First-principles data

Compound; Symmetry; Case; Theory; Remark; Surface energy [J/m2]
ZnPtCe; Pnma; (1 0 0) face; r2SCAN meta-GGA; -; 1.22
Co₁₃Pr₃B₂; P6/mmm; (112̄2) face; r2SCAN meta-GGA; -; 1.81
Na2ZnSiTe4; I-42m; (100) surface; r²SCAN+rVV10; -; 0.29
In₃Pd₂La₃; P6̄2m; (112̄1) face; r2SCAN meta-GGA; -; 0.87
Ca₃SbBO₃; P6₃/mmc; (0001) face; r²SCAN+rVV10; may be polar; 1.28
SrCl₂·6H₂O; P321; (011̄1) face, alt. termination; r²SCAN+rVV10; -; 0.33
Pd₁₃Te₂; C2/m; (1 0 1̄) face; r2SCAN meta-GGA; -; 1.29
GaFeMn; Pnma; (1 0 2) face; r2SCAN meta-GGA; -; 1.76
Pt₂Rh₅; I4/mmm; (1 0 3) face; r2SCAN meta-GGA; -; 2.27
ScRbO₂; R3̄m; (0001) face; r2SCAN meta-GGA; -; 0.62
Si₂BAs; I4̄2d; (1 0 2) face; r²SCAN+rVV10; -; 1.84
SnCdCu₂Te₄; I4̄2m; (1 1 0) face; r²SCAN+rVV10; may be polar; 0.50
RbPO₂F₂; Pnma; (1 0 0) face; DFT (PBEsol); -; 0.14
SrMgV(PO4)2; P-1; (01-1) surface; r²SCAN+U; -; 0.65
BiSr₄AsO; I4mm; (1 1 0) face; r²SCAN+rVV10; -; 0.72
Zn₃La₃Ge₂SbO₁₄; P3; (022̄1) face; r2SCAN meta-GGA; -; 1.01